Computed values

[r2SCAN+rVV10] TlCsPo2 (I4/mcm, no. 140): mean atoms-in-molecules (AIM) basin volume for Cs = 36.5 Å^3, mean atoms-in-molecules (AIM) basin volume for Tl = 30.3 Å^3, mean atoms-in-molecules (AIM) basin volume for Po = 49.7 Å^3
[r2SCAN+U] W2SnMnLi4O12 (P1, no. 1): volume magnetization μ0M = 0.18 T
[r2SCAN] Ir3Rh2La2B4 (Fmmm, no. 69): shear modulus = 106 GPa, E-modulus = 272 GPa, ν = 0.28, calculated density = 11.6 g cm⁻³, bulk modulus (K) = 207 GPa, universal anisotropy index (5G_V/GR + KV/KR − 6) = 0.15
[r2SCAN] Pd4Ba3P4 (Pmmm, no. 47): plasma frequency ωp = 3.12 eV, RMS Fermi velocity = 5.35 ×10⁵ m/s, resistivity–mean free path product (ρλ) = 28.7 ×10⁻¹⁶ Ω m², minimum unscreened plasma frequency = 2.68 eV, maximum plasma frequency = 3.76 eV, electrical resistivity times electron mean free path (ρ·λ) for transport along the best axis = 20.2 ×10⁻¹⁶ Ω m²